Simulation summary

With r2SCAN, we obtain for LiZn5F12 (Cmmm) a Li-site Vzz of -0.08 ×10²¹ V/m², an electric field gradient asymmetry η at the lithium nucleus of 0.22, a magnitude of CQ(Li) of 0.081 MHz and a highest ν_NQR(Li) of 0.041 MHz.